Calculated properties

interstitial H near the interface of SiO2 on the polar faces of 4H-SiC, 0.6 Å into the amorphous SiO2 from interface 1, the Si face, (0001), of 4H-SiC against SiO2, bonded to 1 Si at charge +1, bonded to 1 Si at charge -1 | TASK (remark: one site in one model; shallow levels aren't counted) | favoured charge state with the Fermi energy at the 4H-SiC VBM: 1 e | stable charge q for a Fermi energy at the 4H-SiC conduction-band edge: -1 e